Calculated properties

According to PET-OMat-S (machine-learned potential), CdS in P63/mmc (+1% biaxial strain in the (11-20) plane) has a strain energy of 1.259 meV/atom and a mean in-plane stress (negative in compression) of 0.951 GPa. At the PBE+D3(BJ) level, InVSe4 in Pmn21, #31 (-1.6% biaxial strain in the (001) plane) shows a strain energy of 3.973 meV/atom and a mean in-plane stress (negative in compression) of -1.708 GPa. At the rev-vdW-DF2 level, W4SeTe7 in P3m1, #156 (+2% biaxial strain in the (0001) plane) (remark: doubtful) shows a strain energy of 9.460 meV/atom. At the MEAM (force field) level, MnFe2 in C2/m, #12 (-0.8% biaxial strain in the (010) plane) shows a strain energy of 0.590 meV/atom and a mean in-plane stress (negative in compression) of -0.985 GPa.